Compound & System & Method & Remark & Cl–Ga bond-stretching force constant k (2 closest Ga among the neighbours of Cl and of its original site) [eV/Å²] & Longitudinal spring constant between chlorine and its 3rd through 4th nearest gallium atoms among the neighbors of its relaxed and initial positions [eV/Å²] \\
\hline
gallium arsenide (GaAs) & point defect Cl$_{\mathrm{As}}$, neutral, Cl relaxed off the site & DFT (PBEsol) & rough, as an atom is too loosely held to be harmonic & 1.8 & 0.7 \\